[r2SCAN] FeInF6 in No. 2 (remark: doubtful): conduction-band effective mass = 8.69 m_0
[M08-SO] ZrSi3C4 in No. 115, in the TiSi3C4 lattice: theoretical E_gap = 3.80 eV
[HSE06+D3(BJ)] NSe2O in No. 2: theoretical E_gap = 1.67 eV
[PET-OMat-S (machine-learned potential)] Bi2CuRuO6 in No. 146, pressure: 6 GPa (remark: not the ground state): minimum optical phonon frequency ω_min at the Γ point (imaginary modes negative) = 87.04 1/cm
[HSE06] AgNi2Fe in No. 166: ΔH_f = 0.03 eV/atom
[PBEsol] ordered In0.8Al0.2N in No. 119: volume per atom = 14.3 Å³ per atom
[HSE06] Sn2ZrHfAs2 in No. 99: density of states N(E) averaged over approximately E_F ± 0.2 eV = 0.383 states/eV per atom
[PBEsol] Rh2W3Ta in No. 65: electron-phonon resistivity at 300 K = 14.9 micro-ohm cm
[r2SCAN] GaAgPdPt in No. 99: density = 13.01 g/cc, mean nearest-neighbor separation = 2.663 Å, a-axis lattice constant = 2.911 Å, c lattice constant = 7.216 Å, average Ga-site bond length (12 nearest neighbors) = 2.699 Å
[HSE06] BeZn3O4 in I-42m, at 5 GPa (remark: without LO-TO splitting): top zone-centre optical mode = 703 1/cm
[r2SCAN] ordered SrSe0.5Te0.5 in No. 166: a-axis lattice constant = 4.583 Å, c lattice constant = 22.54 Å, density = 4.640 g/cc, mean nearest-neighbor separation = 3.213 Å, mean nearest-neighbour (NN) distance of strontium for a coordination number of 6 = 3.246 Å
[PBEsol] Ta5W in Cmmm: volume per atom = 17.3 Å³ per atom
[LAK] TiPbF6 in No. 225: theoretical E_g^dir = 4.387 eV
[HSE06] TaLaSr2O6 in No. 148: ΔH_f = -3.18 eV/atom
[HISS] VCrIr3Mn3 in P-6m2, +2% uniaxial strain along [11-20] (remark: doubtful: the cells may differ in a second way, such as a distortion that only some of them made, so their differences needn't come from the stated change): density of states N(E) averaged over approximately E_F ± 0.2 eV = 0.383 states/eV per atom, E(ε) − E(0) = -42.78 meV/atom, σ_uniaxial (tensile > 0) = -1.988 GPa
[PBEsol] sodium hexasulfide in No. 44: minimum optical phonon frequency ω_min at the Γ point (imaginary modes negative) = 95.16 1/cm
[PET-OMat-S (machine-learned potential)] ordered GaP0.8As0.2 in No. 160: modulus of rigidity (Hill average) = 47.16 GPa, VRH-averaged elastic modulus E = 116.2 GPa, elastic stiffness constant C11 = 142.1 GPa, elastic stiffness constant C12 = 41.67 GPa, elastic stiffness constant C13 = 32.10 GPa, elastic stiffness constant C33 = 152.8 GPa
[r2SCAN] ordered Ga0.4Al0.6As in No. 119: volume per atom = 22.8 Å³ per atom
[GFN1-xTB (tight binding)] brookite titanium dioxide in No. 61, +6.75% [100]/[001] shear strain: E(ε) − E(0) = 9.180 meV/atom, shear stress = 4.481 GPa
[DSH+SOC] thortveitite-type scandium pyrogermanate: theoretical E_gap = 7.98 eV
[r2SCAN+rVV10] CdBa2F6 in No. 71: theoretical E_gap = 5.43 eV
[PBEsol] Ti2VCN2 in Imm2: minimum optical phonon frequency ω_min at the Γ point (imaginary modes negative) = 201.0 1/cm
[LDA] Sr2Zn2Al in Immm: density of states N(E) averaged over approximately E_F ± 0.2 eV = 0.611 states/eV per atom
[RS-DDH+SOC] PdCs2Te2 in No. 71: theoretical E_g^dir = 2.250 eV